| compound | space group | theory | result |
|---|---|---|---|
| CaLu2Pd3 | P4/mmm | DFT (r2SCAN) | flat-surface solar absorptance 33 %; Q_LSP (−ε′/ε″) at 633 nm 1.54; optical reflectance for 633 nm light 73 %; light transmittance τ_v of a layer of thickness 10 nm under daylight illumination 54 %; absolute reflectance anisotropy between polarizations at 633 nm 4 points; mean interband contribution to Im ε between 800 and 2500 nm 21.5 |
| HgCd₂ | I4/mmm, no. 139 | DFT (r2SCAN) | flat-surface solar absorptance 19 %; Q_LSP (−ε′/ε″) at 633 nm 1.12; optical reflectance for 633 nm light 76 %; light transmittance τ_v of a layer of thickness 10 nm under daylight illumination 15 %; absolute reflectance anisotropy between polarizations at 633 nm 14 points; second-largest principal plasma energy ħω_p as a fraction of the largest 1 |